Q: What does TPSS give for Pb2Hg3S4Se (space group Imm2) (remark: doubtful: it includes the strain energy of another functional's geometry)?
A: The heat of formation is -0.2 eV per atom.

Task: estimate the PET-OMat-S (machine-learned potential) result for Cu4AgAl5 (space group P4/mmm) (on the lattice of Cu4NiAl5).
Answer: G_Hill 25.46 GPa, E_VRH 72.45 GPa, elastic stiffness constant C11 167.4 GPa, elastic stiffness constant C12 155.3 GPa, elastic stiffness constant C13 153.4 GPa and elastic stiffness constant C33 155.8 GPa

Task: estimate the r²SCAN result for B-niobia (space group C2/c).
Answer: Nb-site bond length averaged over the 6 nearest neighbours 2.012 Å

Q: What does optPBE-vdW give for Ga2Al4Sb3As3 (space group P3m1)?
A: The volume per atom is 27 Å³/atom.

Task: estimate the GGA-PBEsol result for Fe5Co2Pt (space group R3m) (under biaxial strain of +3% in the (0001) plane).
Answer: net magnetic moment μ 2.2 μ_B/atom

Task: estimate the GGA-PBEsol result for Al6N3PAs2 (space group P3m1).
Answer: volume per atom 16 Å³/atom

Task: estimate the rev-vdW-DF2 result for Hf2ZrSnS8 (space group P-1) (P-1 order) (remark: doubtful).
Answer: electron effective mass m* 0.48 m_e

Q: What does PET-OMAD-S (machine-learned potential) give for Cs2ScCl5 (space group P4/mmm)?
A: The heat of formation is -2.2 eV per atom.

Task: estimate the r²SCAN result for TiNb3Co7Cu (space group R3m) (uniaxial strain ∥ [11-20]: -3%).
Answer: volume per atom 12 Å³/atom

Q: What does PET-OMat-S (machine-learned potential) give for Gd2CoAl4Si2 (space group I4/mmm) (+3% shear strain between [110] and [001])?
A: The strain energy E_s is 2.645 meV per atom and the τ is 1.566 GPa.

Task: estimate the GGA-PBEsol result for MgCd2Zn2O5 (space group P1) (remark: doubtful: it relaxed to a cell whose proportions differ from the given one's by over 8%).
Answer: bulk modulus B_0 119 GPa

Task: estimate the r²SCAN result for Pd2CoSn4 (space group C2/m) (under biaxial strain of -1.5% in the (001) plane).
Answer: electronic density of states near the Fermi level (within about 0.2 eV) 0.445 states/eV per atom, strain energy E_s 2.967 meV per atom and direction-averaged in-plane stress σ_ip (positive for tension) -1.437 GPa